Computed values

[rev-vdW-DF2] solid Dy(C10H10F7O2)3(bipy) (C10H10F7O2 has SMILES CC(C)(C)C(=O)C=C([O-])C(F)(F)C(F)(F)C(F)(F)F), molecular crystal, space group P21/c, Z = 4 in the primitive cell: mean Dy-O bond length = 2.320 Å, mean Dy-N bond length = 2.528 Å, shortest intermolecular F-C contact = 3.00 Å, shortest intermolecular H-H contact = 2.17 Å, shortest intermolecular F-H contact = 2.46 Å